Calculated properties

According to RPBE, lanthanum at the Σ5 (310)[001] symmetric tilt grain boundary in fcc copper (Γ = 1/0.81 atoms/nm²) (remark: the same calculation in r2SCAN missed its lab check) has a ΔE_seg for the most stable segregation site, bulk Cu substitutional reference (negative = attractive) of -2.33 eV.